First-principles data

Formula; Symmetry; Case; Functional; Minimum F-Hf distance [angstrom]; Distance between the F atom and the closest Hf site of the perfect lattice [angstrom]; F jump distance [angstrom]
Hf; P63/mmc; F migration by the interstitial mechanism, at the highest saddle for diffusion in three dimensions, F next to 3 Hf; r2SCAN meta-GGA; 2.07; 1.80; 2.07